- Mg2Ni3In3 (space group P6_3/mcm), neutral magnesium interstitial (Mg_i), 32-atom supercell, referenced to the pure elements: r²SCAN defect formation energy -0.04 eV
- Mg3Sc4Ru (space group P4/mmm), (110) facet, 9.1 Å thick film: r²SCAN mean distance to the nearest neighbour 2.947 Å, distance between the film's outermost nuclei 6.924 Å, shortest distance between two atoms 2.594 Å